DFT results

DFT-PBE run on CuBiTe2 in R3m, at 4 GPa finished: D(E) averaged from about 0.2 eV below to about 0.2 eV above E_F = 0.529 states/eV per atom, ⟨v_F⟩ = 6.685 10⁵ m/s
SevenNet-0 (machine-learned potential) run on ordered Ta₀.₅Nb₀.₅As₀.₅P₀.₅ in Imm2, No. 44 finished: volume per atom = 17.0 Å³ per atom
DFT-PBEsol run on beta-La finished: aggregate shear-wave velocity V_S = 1.560 km s⁻¹, θ_D^el = 160.1 K; vs experiment: Debye temperature = 140 K (β, calorimetric); La (α, P63/mmc): transverse speed of sound = 1540 m/s
HSE06@PBE run on As1 Ga2 In4 P5 in Pm, No. 6, +2% biaxial strain in the (100) plane, other dimensions held finished: calculated electronic band gap = 0.78 eV
DFT-PBEsol run on ordered PtGe₀.₅Si₀.₅ in Pmc2₁, No. 26, -2% biaxial strain in the (001) plane finished: volume per atom = 15.3 Å³ per atom
PET-OMat-S (machine-learned potential) run on WMoN2 in P-3m1, -4.5% uniaxial strain along [1-100] finished: elastic strain energy = 33.02 meV atom⁻¹, longitudinal stress in uniaxial tension (+) or compression (−) = -23.50 GPa
PBE+D3(BJ) run on NbSSe in R3m, -1.6% biaxial strain in the (0001) plane finished: D(E) averaged from about 0.2 eV below to about 0.2 eV above E_F = 0.850 states/eV per atom, ⟨v_F⟩ = 2.402 10⁵ m/s, elastic strain energy = 7.479 meV atom⁻¹, mean in-plane stress (negative in compression) = -3.749 GPa
PET-MAD-S 1.6+D3(BJ) (machine-learned potential) run on ordered Ga₀.₇₅Al₀.₂₅Sb₀.₂₅P₀.₂₅As₀.₅ in Pm, No. 6, +1.5% biaxial strain in the (001) plane finished: volume per atom = 23.7 Å³ per atom
DFT (LDA) run on ordered HfS₀.₇₅Se₀.₂₅Te in P3m1, No. 156 finished: formation energy = -1.20 eV atom⁻¹
PET-OMat-S (machine-learned potential) run on ScGa3C3 in P-6m2, on the lattice of ScIn3C3 finished: min. optical phonon freq. at Γ (imag. as negative) = -91.61 cm⁻¹
SevenNet-0 (machine-learned potential) run on Al2 Au3 Cu2 Sn2 in P3m1, No. 156 finished: formation energy = -0.15 eV atom⁻¹
optB88-vdW run on Al1 In1 O3 in R32, No. 155, +1.5% uniaxial strain along [0001] finished: volume per atom = 11.1 Å³ per atom